First-principles data

Compound & Symmetry & System & Theory & Remark & Result \\
\hline
Ca2Al3GaSe8 & Pm & - & r2SCAN & - & hole effective mass m$_h$* harmonically averaged over directions 0.635 m_0 \\
Co$_3$MoW$_2$ & No. 25 & (010) biaxial strain, ε = -1.2% & HSE06 & - & calculated VBM–CBM gap 0.00 eV \\
Pd$_3$PtGe$_4$ & No. 6 & - & SevenNet-l3i5 (machine-learned potential) & - & E$_f$ -0.47 eV per atom \\
AlGaPd$_2$Sr & No. 119 & - & HSE06 & - & incompressibility 72 GPa \\
Ag2AlGaO4 & R-3m & - & PBEsol & - & G$_{VRH}$ 56.02 GPa; E$_{Hill}$ 150.8 GPa; elastic constant C$_{11}$ 270.7 GPa; elastic constant C$_{12}$ 88.90 GPa; elastic constant C$_{13}$ 80.04 GPa \\
Ni2ZrTi & C2/m & - & r2SCAN & - & shortest bond length from Zr to its first coordination sphere 2.604 angstrom; longest Zr–X distance (X = first-shell neighbor) 2.694 angstrom \\
NiLiNa$_2$H$_6$ & No. 225 & P = 6 GPa & PBEsol & - & average DOS within approximately ±0.2 eV of the Fermi level 0.256 states/eV per atom \\
AlCo$_5$ & No. 189 & P = 2 GPa & LDA & - & calculated VBM–CBM gap 0.00 eV \\
SnHfSr$_2$O$_6$ & No. 225 & P = 10 GPa & LAK & - & m$_e$* 0.49 m_0 \\
CdCaC$_2$O$_6$ & No. 148 & - & PBEsol & - & mean atomic volume 11.8 Å3/atom \\
GaLiK$_2$F$_6$ & No. 225 & P = 2.5 GPa & revPBE0 & - & calculated VBM–CBM gap 9.98 eV \\
Zn$_5$MgS$_4$Se$_2$ & No. 156 & P = 1 GPa & r2SCAN & - & mean atomic volume 20.8 Å3/atom \\
LaSeCl & Pnma & - & MN12-SX & - & calculated VBM–CBM gap 2.20 eV \\
Ca2MgNi4Ga3 & P-4m2 & on the lattice of Ca2MgNi4Al3 & r2SCAN-L & - & calculated VBM–CBM gap 0.00 eV \\
Cu$_5$Rh & No. 38 & - & TM & doubtful: it includes the strain energy of another functional's geometry & total energy with respect to the C2/m structure 22.66 meV atom⁻¹ \\
C$_{12}$H$_{14}$N$_4$O$_2$ & No. 14 & P = 6 GPa & HSE06+D3 & - & calculated VBM–CBM gap 4.02 eV \\